* CuAu2Co (space group C2/m), under biaxial strain of +1% in the (100) plane: LDA net moment 0.41 μB per atom
* Cs2NaCoF6 (space group R-3m): r2SCAN+rVV10 net moment 0.40 μB per atom
* K2In2V2O7 (space group P1): r2SCAN net moment 0.31 μB per atom
* CoBa2Si2O7 (space group P-42_1m), ferromagnetically ordered: r2SCAN0 net moment 0.25 μB per atom
* vanadium(III) chloride (space group R-3), biaxially strained by +1.5% in the (0001) plane, cell otherwise fixed: LDA (remark: not the ground state) net moment 0.00 μB per atom
* CoFeO4, two-dimensional (2D) nanosheet: RPBE net moment 0.48 μB per atom
* TiCrCuTe4 (space group Ima2): r2SCAN net moment 0.44 μB per atom
* ZnMn3N (space group Pm-3m): LDA net moment 0.65 μB per atom
* SnV2PbO6 (space group Fm-3m): r2SCAN+rVV10 net moment 0.20 μB per atom
* nickel oxide, two-dimensional (2D) nanosheet: LDA net moment 0.36 μB per atom
* RuHfBa2O6 (space group P4/mmm), biaxially strained by +1.6% in the (001) plane, cell otherwise fixed: LAK (remark: not the ground state) net moment 0.22 μB per atom
* Fe2BiLaO6 (space group R3), under biaxial strain of -0.8% in the (0001) plane: HSE06 net moment 1.00 μB per atom
* IrFe (space group R-3m), under biaxial strain of +3% in the (0001) plane: r2SCAN net moment 0.00 μB per atom
* TiSi2C2Sn (space group P3m1): rev-vdW-DF2 net moment 0.04 μB per atom
* Co6TaTi (space group P4/mmm), under biaxial strain of +1.5% in the (100) plane: LDA net moment 0.01 μB per atom
* C14 Laves phase NbFe2 (space group P63/mmc), +1% biaxial strain in the (0001) plane: WC net moment 0.74 μB per atom